Computed values

Formula & Symmetry & Case & Method & Result & lab value \\
\hline
Na$_2$CrAs & Cmcm & - & r²SCAN & calculated E$_{gap}$ 0.45 eV & - \\
ScBC & P6$_3$/mmc & - & r²SCAN, Reuss's bound at 300 K & bulk modulus (Reuss bound) at 300 K calculated with r²SCAN 217 GPa & - \\
Ca$_2$ReTcO$_6$ & P2$_1$/c & double counting: following, kelvin: 600 & PBEsol+DMFT at 600 K & smaller of the magnetic-ion shares of the valence and conduction band edge states in DMFT, taken as 0 when no gap exists or a wide band sets it 0.0 % & - \\
MgH5S3O11F3 & P1 & - & r²SCAN+rVV10 & heat of formation -1.61 eV atom⁻¹ & - \\
PbHfS3 & Pnma & - & r²SCAN & mass per unit volume 6.59 g/cm³; decomposition energy (negative if stable) -14 meV/atom; cohesive energy 4.97 eV atom⁻¹ & density 6.84 g/cm³ (orthorhombic, X-ray density) \\
VCl$_2$ & Pmmn & - & r²SCAN+rVV10 & mass per unit volume 3.21 g/cm³; decomposition energy (negative if stable) 65 meV/atom; cohesive energy 4.22 eV atom⁻¹ & VCl2 (P-3m1): cohesive energy 3.98 eV per atom (heats of formation); VCl2 (hexagonal, P-3m1): density 3.09 g/cm³ \\
NiMnSb2O6 & P21/c & - & GGA-PBE & maximum local magnetic moment 2.41 μB; magnetisation μ$_{0M}$ 0.00 T; ferromagnetic stabilization energy relative to the lowest competing magnetic order -7.1 meV per magnetic atom & - \\
HgGa$_2$CrCl$_8$ & P$\bar{4}$ & - & r²SCAN+U & mass per unit volume 3.17 g/cm³; decomposition energy (negative if stable) 55 meV/atom & - \\